Calculated properties

Crystal & Space group & Functional & Js [T] & Electron spin polarisation at εF [%] \\
\hline
CrMnCo4 & C2/m, #12 & r2SCAN & 1.08 & -44 \\
Sr5Ca3Mn6Fe2O24 & Pm & r²SCAN+U & 0.37 & 76 \\